Calculated properties

When the C_Ge–N_Ge pair in Ge-I (at the measured lattice, charge 0, spin 1/2, about C3v symmetry, nucleus: Ge with 4 Ge at 2.45 Å, 5.78 Å from the atom with the most spin, mean of 3 alike) is calculated with PBEsol on HSE06 geometries (remark: the isotropic part lacks core polarization), the isotropic ⁷³Ge hyperfine constant is -3.37 MHz and the ⁷³Ge dipolar hyperfine constant T (A∥ = a_iso + 2T) is -0.70 MHz.